Calculated properties

MACE-MPA-0 (machine-learned potential) predicts that Zr2Fe2AsI (R3m) (at 2.5 GPa) has a volume of 16.9 Å^3/atom. MACE-MPA-0 (machine-learned potential) gives Pb2HfTiO6 (lead hafnium titanium oxide) (P4/mmm) a volume of 13.5 Å^3/atom. PBE gives RuIr3O8 (R-3) a volume of 9.9 Å^3/atom. PBE+U predicts that Fe6NiO8 (iron nickel oxide) (P-1) has a volume of 10.6 Å^3/atom. PBE+D3(BJ) predicts that ZnSn3O4 (zinc tin oxide) (Pmm2) has a volume of 17.4 Å^3/atom. GFN1-xTB (tight binding) gives InGa3O6 (R-3) (R-3 order with 12% unlike pairs) a volume of 11.1 Å^3/atom. PBE predicts that ordered Sn0.25Ge0.75S (Cmmm) has a volume of 21.3 Å^3/atom. PBEsol predicts that Hf2Pt2S7Se (Cm) has a volume of 20.6 Å^3/atom.